[optB88-vdW//rev-vdW-DF2] SiH3CH3* → SiH2CH3* + H* over Si-terminated CoSi2(111) in the presence of 6.3 CH2CHCH2 per nm², 1.12 nm² cell (remark: the same calculation in rev-vdW-DF2 missed its lab check on clean surfaces' barriers; the surface itself rearranges; the search may have missed a lower arrangement of the layer; no saddle was found on the path; it binds differently on the clean surface): energy of the proposed path's top less that on the clean surface, both relative to the gas = 1.51 eV
[rev-vdW-DF2] Co(CO)3(NO)_ads → Co(CO)3_ads + NO_ads on the Al/Co-terminated (110) face of CoAl (areal density of preadsorbed Co = 17.6 nm⁻²), 0.91 nm² cell (remark: this method missed its lab check on clean surfaces' barriers; no saddle was found on the path; the clean surface's value is doubtful): energy of the proposed path's top less that on the clean surface, both relative to the gas = -0.59 eV